## low quartz (silica), C–Cu complex (C(Si)–Cuᵢ), in its lowest form at each charge
HSE results
remark: it may have changed its form; not checked against measurements
strain-induced shift in formation energy under +2% in-plane biaxial strain on (001), q = +1, EF = E_VBM: 229 meV